Simulation summary

Within LDA, the (0001) hexagonal sodium bismuthide surface (P6_3/mmc) (slab thickness = 4.8 Å) is found to have an electron affinity χ of 2.72 eV.
Within PBE0@PBE, Cd1 S2 Se2 Zn3 (P3m1) is found to have a calculated smallest direct gap of 2.366 eV.
Cd1 Li2 P2 Zn1 (P-4m2) was studied in WC, where its VRH shear modulus G equals 44.86 GPa, its modulus of elasticity (Hill average) equals 109.1 GPa, its c11 equals 122.3 GPa and its c12 equals 29.19 GPa.
Within r²SCAN, the (100) Al2 As1 Ga1 N2 surface (I-4m2) (slab thickness = 8.4 Å) is found to have a WF of 3.66 eV.
Within HSE06@PBE, yttrium tantalate (YTaO4) (P2_1) is found to have a calculated energy gap of 5.04 eV. Measurements on YTaO4 (phase not stated) find an optical gap of 5.2 eV (luminescence excitation spectrum).
An ultrathin sheet of Ga1 In1 Se2 (P-3m1) (3 layers thick) was studied in PBE+D3(BJ) (remark: doubtful), where its IP equals 5.54 eV.
Ba4 Cl1 F4 I3 (I4mm) was studied in PBEsol, where its density equals 5.280 g/cm³, its average nearest-neighbor distance ⟨dNN⟩ equals 2.914 Å, its a equals 6.412 Å, its lattice constant c equals 15.93 Å, its average bond length from I to its 18 closest atoms equals 3.945 Å and its average bond length from Cl to its 18 closest atoms equals 3.859 Å.
A (110)-oriented surface of rhodium metal (Rh) (slab thickness = 10.7 Å) was studied in PBE, where its electronic DOS in a window of about ±0.2 eV centered on the Fermi energy equals 1.589 states/eV per atom.
Within PBE, titanium dioxide(B) is found to have a formation energy of -3.07 eV/atom. When TiO2 (rutile, P42/mnm) is measured, the formation enthalpy is -944 kJ/mol, or -3.261 eV/atom (298 K).
Within PBE, a neutral Ge-on-Ti antisite (site 2 of 2) in GeTi2VO8 (Cmm2) (24-atom cell, from the pure elements) is found to have an E_f of 4.03 eV.
Within r²SCAN, neutral Zn on the Sn site (Zn_{Sn}) in spinel zinc orthostannate (Fd-3m) (supercell size: 28 atoms) is found to have a mean outward NN displacement Δr around the defect of 0.012 Å and a largest host-atom relaxation distance of 0.049 Å.
Within PBE+D3(BJ), an ultrathin sheet of Ga1 In1 Se1 Te1 (P3m1) (3 layers thick) is found to have a calculated smallest direct gap of 0.259 eV.